[r²SCAN] Y₂Ti₂Ga₂B (space group C2/m): mean distance from Ti to its nearest neighbour = 2.120 Å